Calculated properties

We ran r2SCAN with HSE06 band edges + a polaron self-interaction correction on a Na substitutional on Zr (Na(Zr)) in ordered Hf₀.₅Zr₀.₅O₂ (space group P-1) (atomically ordered alloy) (remark: an unsure finite-size correction; a charge may not be stable; such peaks were too low in GaN) and found that its emission peak if radiative (electron capture at charge -2) is 2.46 eV.
We ran rev-vdW-DF2 on r2SCAN+rVV10 geometries on the reaction Si-O + H2O → Si-OH + H-O of one molecule with one Si-O bond in amorphous phase of Y₂Si₂O₇ (attack at Si 4-fold coordinated by O, leaving O linked to 2 Si and 1 Y at 128° and 139° to the reacting bond, one 1.7 Å bond chosen for low product energy) (remark: not checked against measurements; a learned potential made the glass; other bonds change too; the search is unsure in glasses with a metal) and found that its energy of the molecule beside the bond before it reacts (relative to the free gas and the empty glass) is -0.09 eV.
When wurtzite GaN with 8.33% Mg and 8.33% Ge on the cation sublattice (zero stress, one Ga₄₀Mg₄Ge₄N₄₈ special quasirandom structure (SQS)) is calculated with PBEsol (remark: not checked against measurements), the longitudinal sound speed along c at open circuit is 7.86 km/s.
When H interstitial near the amorphous Al₂O₃/amorphous InGaZn₄O₇ interface (3.9 Å from interface 2 in a-InGaZn₄O₇, bonded to 1 O for q = +1 and to 1 In + 1 Zn for q = -1) is calculated with HSE06 (remark: one site in one model; this method missed its lab check), the isotropic H-1 hyperfine coupling of the atom with the most spin (charge state 0) is 1258.6 MHz.
When a Ga atom (bonded to 4 O; 3.71 Å from the defect) at an O vacancy holding one H (charge -1; as H on metal; the missing O was bonded to 2 Ga and 1 Zn; nearest metals Zn at 1.5 Å, Ga at 1.7 Å, Ga at 2.1 Å, In at 3.3 Å and In at 3.8 Å) in InGaZnO₄ in a low-density amorphous state at 5.24 g/cm³ is calculated with LAK on r2SCAN geometries (remark: such values missed their lab check; a learned potential made the glass; metals trap two of the electrons, and in HSE06 such forms are almost never as stable as charge +1), the quadrupole coupling C_Q of ⁷¹Ga is -12.8 MHz.
When polar orthorhombic (Pca2_1) Hf₀.₅Zr₀.₅O₂, La on 6.25% of cation sites, Ti on 3.12% of cation sites, compensating O vacancies on 1.56% of O sites (fully relaxed, one Zr₁₅Hf₁₄La₂TiO₆₃ special quasirandom structure (SQS), single-domain, x_1 along the long axis and x_3 along P, with P referenced to fluorite) is calculated with r2SCAN+rVV10 (remark: not checked against measurements), the elastic constant C11 is 334 GPa, the elastic constant C22 is 366 GPa, the elastic constant C33 is 358 GPa, the elastic constant C23 is 121 GPa, the elastic constant C13 is 103 GPa and the elastic constant C12 is 130 GPa.
When an O atom (bonded to 1 In and 4 Zn at 1.98 to 2.29 Å) in amorphous In-Zn-O with In:Zn = 1:3 (melt-quench model no. 2, without defects) is calculated with LAK on r2SCAN geometries (remark: such values missed their lab check; a learned potential made the glass), the quadrupole coupling C_Q of ¹⁷O is -1.58 MHz.
We ran transition-state theory on HSE06-D3(BJ)//r2SCAN+rVV10 on the reaction [C6H5N]H* + Ti(NMe2)4 → [C6H5N]Ti(NMe2)3* + HNMe2 (Ti(NMe2)4 = tetrakis(dimethylamido)titanium) at a full inhibitor layer of aniline (bound by aniline + OH* → C6H6N* + H2O; 2.7 per nm²) on a-TiO₂ with a surface OH coverage of 4.1 per nm² (10 Pa gas pressure, 1.46 nm² cell) (remark: not checked against measurements; one patch of a glass that a learned potential made; with estimated vibrations) and found that its log10 of the rate constant of the reaction from the adsorbed state in s⁻¹ (250 °C) is -4.3.
When the titanium–chromium neutral-atom pair in isolation (putative electronic ground state) is calculated with scalar-relativistic r2SCAN, the highest occupied orbital energy (1.8 Å apart) is -3.65 eV.
We ran HSE06 on r2SCAN geometries on a Zn atom (bonded to 4 O at 1.94 to 2.00 Å) in amorphous In-Ga-Zn-O (In:Ga:Zn = 5:1:6) (melt-quench model no. 1, without defects) (remark: such values missed their lab check; a learned potential made the glass; the sign means little, as η is near 1) and found that its quadrupole coupling C_Q of ⁶⁷Zn is -18.1 MHz.
We ran LC-ωPBE-D3(BJ)/SMD//B3LYP-D4 on In silicate In-O bond cleavage by HF (In(OH)₂(H₂O)-OSi(OH)₃ cluster, water as solvent) (3 additional explicit waters, etchant concentration 1 mol/L, via initial coordination of the entering group to the metal) (remark: this method missed its lab check; the change with temperature is unreliable; the metal has fewer neighbors than in many solids, so may react far more easily than its film; the metal may hold too few waters; ωB97M-V's barriers on metals are below measured ones; forms with a further bridge, which can be much lower, were left out) and found that its log10 of the Eyring rate per bond in s⁻¹ (80 °C, 1 mol/L of etchant) is 7.6.
When the surface reaction Mo(C₂H₅)F₄(ads) + H(ads) → MoF₄(ads) + C₂H₆(ads) on Mo(110) is calculated with rev-vdW-DF2, the Mo-C distance in the transition state (breaking bond) is 2.29 Å, the C-H distance in the transition state (forming bond) is 1.47 Å, the magnitude of the transition state's imaginary frequency (rigid slab) is 876 cm-1, the net Bader charge on the adsorbate in the transition state is -1.50 e and the zero-point correction to the forward barrier is 0.04 eV.
When a Cl atom (bonded to Ga of the surface) of the adsorbed product of the step HfCl4 → HfCl3* + Cl* on pristine GaN (10-10) facet (adsorbed at a surface density of 1.01 × 10¹⁴ per cm²) is calculated with r2SCAN ΔSCF on r2SCAN+rVV10 geometries (remark: its lab check passed, but had no case like this; the product may have lower forms), the core-level Cl 2p3/2 binding energy (from the vacuum level of the adsorbate-free surface, calibrated to one measured line) is 203.08 eV.
We ran r2SCAN+rVV10 on polar orthorhombic (Pca21) Hf0.25Zr0.75O2 with Gd on 12.5% of the cation sites and compensating vacancies on 3.12% of the O sites (stress-free, one quasi-random Zr21Hf7Gd4O62 cell, single domain, axis 1 the long one and 3 along the polarization as counted from fluorite) (remark: not checked against measurements; the polar phase is strongly distorted; a more distorted form of the stress-free polar phase is lower; linear only in small strains) and found that its piezoelectric constant e31 is -1.48 C/m², its piezoelectric constant e32 is -1.06 C/m², its piezoelectric constant e15 is 0.05 C/m² and its piezoelectric constant e24 is 0.78 C/m².
When the reaction IrCp(CO)2(g) + 5/12 O2(g) → Ir(s) + 5/6 CpH(g) + 17/6 CO(g) is calculated with CCSD(T) with measured sublimation enthalpies, the reaction enthalpy at 298 K is -0.27 eV.
When L12 Pd₃Sn (relaxed using the r2SCAN functional) is calculated with PBEsol, the mean Fermi velocity is 3.13 ×10⁵ m/s.
We ran transition-state theory on HSE06-D3(BJ)//r2SCAN+rVV10 on the reaction O-H* + Ru(EtCp)2 → O-Ru(EtCp)* + EtCpH (Ru(EtCp)2 = bis(ethylcyclopentadienyl)ruthenium) at a full inhibitor layer of acetic acid (bound by AcOH + OH* → C2H3O2* + H2O; 3.4 per nm²), less one molecule per cell, on amorphous WO₃ with 4.1 OH/nm² (model of the native oxide on W) (10 Pa gas pressure, 1.46 nm² cell) (remark: not checked against measurements; from a constrained structure, not a true saddle; one patch of a glass that a learned potential made; with estimated vibrations) and found that its log10 of the reverse rate constant in s⁻¹ (250 °C) is 11.5 and its log10 of the reaction probability per collision (250 °C) is -12.3.
We ran LC-ωPBE-D3(BJ)/SMD//B3LYP-D4 on the aqueous cleavage of the Si-O bond of SiF2-O in the ring SiF2O(SiH2O)4 (a cluster model of SiO2) by water (helped by H3PO4) (1 M etchant, 3 more waters treated explicitly, associative channel) (remark: this method missed its lab check; the change with temperature is unreliable) and found that its log10 of the Eyring rate per bond in s⁻¹ (80 °C, 1 mol/L of etchant) is 2.4 and its log10 of the Eyring rate per bond in s⁻¹ (160 °C, 1 mol/L of etchant) is 2.1.
When the reaction Ni(EtCp)* → Ni* + (EtCp)* on Si-terminated NiSi2(111) is calculated with rev-vdW-DF2 (remark: this method puts whole depositions too far uphill), the reaction energy (each species adsorbed separately) is 0.32 eV.
When the reaction cyclo[CH2CH2CH2CH2CH2CH2CHCH]* → cyclo[CH2CH2CH2CHCH2CH2CHCH]* + H* on Cu(111) is calculated with RPBE//rev-vdW-DF2, the energy of the transition state relative to the gas-phase reactant is 2.25 eV.
When the etch step (*N)2SiF2 + HF(g) + MeOH(g) → (*N)SiF3 + *NH + CH3OH(g) (HF breaking the Si-N back bond, with MeOH as the proton's relay; once the site has reacted with 1 HF; the site also has a dative bond to *NH2) on β-Si₃N₄(0001) with a mixed termination of 6.0 NH₂ nm⁻² and 6.0 NH nm⁻² (cell area 1.50 nm²) is calculated with RPBE//r2SCAN+rVV10 (remark: not checked against measurements; a lower adsorbed state, with the proton already passed, may exist), the co-adsorption energy of both molecules before reaction (negative if bound) is -0.69 eV.
When a stepped Ag(100) surface with a single Cu adatom at a close-packed step is calculated with transition-state theory on RPBE with r2SCAN+rVV10's prefactor (remark: the same calculation in r2SCAN+rVV10 missed its lab check on barriers; the prefactor is assumed, and may be tenfold off), the rate per path of descending the step by exchange (25 °C) is 5.8e+07 s⁻¹, the rate per path of descending the step by exchange (100 °C) is 5.3e+08 s⁻¹, the rate per path of descending the step by exchange (250 °C) is 6.6e+09 s⁻¹ and the rate per path of descending the step by exchange (400 °C) is 2.7e+10 s⁻¹.
When the reaction O-H* + Hf(OtBu)4 → O-Hf(OtBu)3* + tBuOH (Hf(OtBu)4 = tetrakis(tert-butoxo)hafnium) at a full inhibitor layer of butylphosphonic acid (bound by BuPO3H2 + OH* → PC4H10O3* + H2O; 3.3 per nm²), less one molecule per cell, on a-HfO₂ with a surface OH coverage of 6.7 per nm² (10 Pa gas pressure, 1.19 nm² cell) is calculated with transition-state theory on ωB97M-V//r2SCAN+rVV10 (remark: not checked against measurements; a surface atom is drawn up, over an unknown barrier; one patch of a glass that a learned potential made; the separated products may be too high; with estimated vibrations), the Arrhenius activation energy of desorption of the gaseous product (250 °C) is 0.80 eV and the log10 of the rate constant of desorption of the gaseous product in s⁻¹ (250 °C) is 11.4.
We ran optB88-vdW//r2SCAN+rVV10 on the reaction AlMe3 → C3H8Al* + H* (by C-H scission; AlMe3 = trimethylaluminium) at a full inhibitor layer of butanethiol (bound by BuSH → C4H9S* + ½ H2; 5.7 per nm²), less one molecule per cell, on clean Ru(0001) surface (surface cell area 1.57 nm²) (remark: not checked against measurements; other bonds change too) and found that its reaction energy (from the separated reactants to the adsorbed products) is -1.27 eV.